{"compound": "gas-phase dissociative electron attachment e⁻ + Se(NHMe)(NEtMe) → Se(NHMe)⁻ + NEtMe", "method": "CCSD(T)//ωB97X-D3(BJ)", "remark": "not checked against measurements", "thermodynamic energy threshold E_thr at 0 K [eV]": 0.52}